First-principles data

- ferroelectric orthorhombic HfO2, arsenic at an interstitial site: r²SCAN with HSE06 band edges (remark: a lower state may be missing; the host's gap may be too narrow) transition level above valence band (+1/-1) 3.62 eV, transition level below conduction band (+1/-1) 2.47 eV
- 4H-SiC (space group P6_3mc, no. 186), substitutional platinum on the silicon site, lowest-energy configuration for each charge state: DD-r²SCAN (remark: the spin is unsure; not checked against measurements) transition level above valence band (0/-1) 1.87 eV, pressure coefficient of the transition level's height above the valence band (0/-1) 6 meV/GPa, pressure coefficient of the transition level's depth below the conduction band (0/-1) -3 meV/GPa